alpha-Al2O3 (R-3c), substitutional P on the Al site, q = +2
functional: DFT-r2SCAN
P self-force constant along the softest principal axis: 33.8 eV/Å²
P self-force constant in the principal direction of intermediate stiffness: 36.8 eV/Å²
on-site IFC of P (stiffest axis): 36.8 eV/Å²

4H-SiC, substitutional P on the C site, polytype 4H, cubic (k) C lattice site, charge state q = +1
functional: DFT-r2SCAN
P self-force constant along the softest principal axis: 26.4 eV/Å²
P self-force constant in the principal direction of intermediate stiffness: 26.4 eV/Å²
on-site IFC of P (stiffest axis): 27.1 eV/Å²